amorphous SiO<sub>2</sub> with a methylated surface, used as a model of SiOCH, having 2.8 Si-CH<sub>3</sub> and 1.4 OH per square nanometer, reaction O-[C3H9Si]* + Cu(hfac)2 → O-Cu(hfac)* + [C3H9Si]hfac (Cu(hfac)2 = bis(hexafluoroacetylacetonato)copper) at a full inhibitor layer of (dimethylamino)trimethylsilane (bound by SiMe3(NMe2) + H* → SiC3H9* + C2H7N; 0.7 per nm²), 1.45 nm² surface unit cell
functional: ωB97M-V//r2SCAN+rVV10
remark: not checked against measurements; an unconfirmed saddle; crowded by its periodic images; one patch of a glass that a learned potential made; the slab may have a lower form
activation barrier from the adsorbed state: 1.93 eV

amorphous Si<sub>3</sub>N<sub>4</sub> with 4.3 NH<sub>2</sub> and 4.3 NH per 100 Å² of surface, reaction N-H* + Ir(MeCp)(chd) → N-Ir(chd)* + MeCpH (Ir(MeCp)(chd) = (1,3-cyclohexadiene)(methylcyclopentadienyl)iridium), 1.16 nm² surface unit cell
functional: ωB97M-V//r2SCAN+rVV10
remark: r2SCAN+rVV10 missed its lab check on barriers; a higher saddle may lie on the way; its edge-sharing tetrahedra may be unusually reactive; one patch of a glass that a learned potential made; the slab has a lower form
activation barrier from the adsorbed state: 2.25 eV
energy of the transition state with respect to the separated reactants: 1.18 eV

silicon (100)-(2×1) surface in which every dimer carries one OH group and one hydrogen atom (OH always on the same side of the row), reaction Si-H* + MoCl5 → Si-Cl* + MoHCl4 at a full inhibitor layer of (dimethylamino)trimethylsilane (bound by SiMe3(NMe2) + H* → SiC3H9* + C2H7N; 3.4 per nm²), less one molecule per cell,, 1.18 nm² surface unit cell
functional: HSE06-D3(BJ)//r2SCAN+rVV10
remark: not checked against measurements; an electron may have moved between the precursor and the surface; an unconfirmed saddle; its electronic state is in doubt
activation barrier from the adsorbed state: 1.49 eV

bare β-Mo2N(001), reaction SiMe3(NMe2) → SiMe3* + NMe2* (SiMe3(NMe2) = (dimethylamino)trimethylsilane), 1.44 nm² surface unit cell
functional: RPBE//r2SCAN+rVV10
remark: r2SCAN+rVV10 missed its lab check on barriers; its electronic state is in doubt; r2SCAN+rVV10's magnetism here may be an artefact; the path was followed in a higher electronic state; the slab has a lower form
activation barrier from the adsorbed state: 1.21 eV
energy of the transition state with respect to the separated reactants: 1.73 eV